Computed values

InGaZnO<sub>4</sub> (amorphous), H atom (neighbours Zn at 1.68 Å (which has 3 O), Ga at 1.71 Å (4 O); nearest O at 2.50 and 2.58 Å) at interstitial H (charge -1; as H on metal; nearest metals Zn at 1.7 Å, Ga at 1.7 Å, Zn at 2.7 Å, Ga at 3.2 Å and Ga at 3.2 Å) / HSE06 on r2SCAN geometries (remark: such values missed their lab check, which had only other elements; a learned potential made the glass; usually not the lowest form at this charge) / ²H quadrupole coupling constant C_Q: 0.086 MHz / electric field gradient asymmetry parameter: 0.14